First-principles data

Q: What does r2SCAN give for tetragonal ScRh4PdGa2 (P4/mmm)?
A: The volume-normalised absorption cross-section of a small spherical particle in water over 400–700 nm is 13 μm²/μm³ and the volume-normalised absorption cross-section of a small spherical particle in water over 700–1350 nm is 4.0 μm²/μm³.

Q: What does r2SCAN give for monoclinic Ba2PtAu6Bi (C2/m)?
A: The volume-normalised absorption cross-section of a small spherical particle in water over 400–700 nm is 22 μm²/μm³ and the volume-normalised absorption cross-section of a small spherical particle in water over 700–1350 nm is 5.2 μm²/μm³.

Task: estimate the r2SCAN result for cubic TiMo3N4 (Pm-3m).
Answer: volume-normalised absorption cross-section of a small spherical particle in water over 400–700 nm 19 μm²/μm³ and volume-normalised absorption cross-section of a small spherical particle in water over 700–1350 nm 2.4 μm²/μm³

Q: What does r2SCAN give for tetragonal CaAuAl6 (P4/mmm)?
A: The volume-normalised absorption cross-section of a small spherical particle in water over 400–700 nm is 9.1 μm²/μm³ and the volume-normalised absorption cross-section of a small spherical particle in water over 700–1350 nm is 4.5 μm²/μm³.

Q: What does r2SCAN give for hexagonal Ca3PdSn5 (P-62m)?
A: The volume-normalised absorption cross-section of a small spherical particle in water over 400–700 nm is 15 μm²/μm³ and the volume-normalised absorption cross-section of a small spherical particle in water over 700–1350 nm is 5.9 μm²/μm³.

Q: What does r2SCAN give for Hf6MoZn5 (Cmmm)?
A: The volume-normalised absorption cross-section of a small spherical particle in water over 400–700 nm is 11 μm²/μm³ and the volume-normalised absorption cross-section of a small spherical particle in water over 700–1350 nm is 3.7 μm²/μm³.

Task: estimate the r2SCAN result for Cu4InP10 (R3m).
Answer: volume-normalised absorption cross-section of a small spherical particle in water over 400–700 nm 5.2 μm²/μm³ and volume-normalised absorption cross-section of a small spherical particle in water over 700–1350 nm 2.5 μm²/μm³

Q: What does r2SCAN give for tetragonal Y3IrAu2 (P4/mmm)?
A: The volume-normalised absorption cross-section of a small spherical particle in water over 400–700 nm is 26 μm²/μm³ and the volume-normalised absorption cross-section of a small spherical particle in water over 700–1350 nm is 6.8 μm²/μm³.